First-principles data

| crystal | method | result |
|---|---|---|
| CdTe/CdMgTe (Cd content 68.75%) interface grown on CdTe(001) | HSE06+SOC | barrier height for electrons going from CdTe to Cd0.6875Mg0.3125Te 0.274 eV; barrier height for holes going from CdTe to Cd0.6875Mg0.3125Te 0.185 eV; calculated band gap Eg of CdTe 1.266 eV; calculated band gap Eg of Cd0.6875Mg0.3125Te 1.725 eV |
| In0.3125Al0.6875As0.1875P0.8125/Al0.25Ga0.75As0.875P0.125 on GaAs(001) | HSE06+SOC | barrier height for electrons going from In0.3125Al0.6875As0.1875P0.8125 to Al0.25Ga0.75As0.875P0.125 0.175 eV; barrier height for holes going from In0.3125Al0.6875As0.1875P0.8125 to Al0.25Ga0.75As0.875P0.125 -0.522 eV; calculated band gap Eg of In0.3125Al0.6875As0.1875P0.8125 2.064 eV; calculated band gap Eg of Al0.25Ga0.75As0.875P0.125 1.717 eV |